PBEsol ΔSCF on r²SCAN+rVV10 geometries predicts that a surface Ru atom (bonded to 6 Al and 4 Ru, and to 2 C and Co of the adsorbate; 0.2 Å above the adsorbate-free surface's top heavy atom) beside intact adsorbed Co(CO)3(NO) on clean (110) surface of RuAl (θ = 1.00 nm⁻²) (remark: its lab check passed, but had no case like this; at best metastable, as a reacted form is lower) has a ΔBE(Ru 3d5/2) vs. the substrate peak of 0.59 eV.